Calculated properties

Task: estimate the r2SCAN+rVV10 result for Bi1 Na1 S2 (space group Fd-3m, No. 227).
Answer: magnetic moment 0.0 μB/atom

Task: estimate the r2SCAN with spin-orbit coupling result for C1 I4 (space group I-42m, No. 121).
Answer: inversion energy by r2SCAN (negative if inverted) 1.38 eV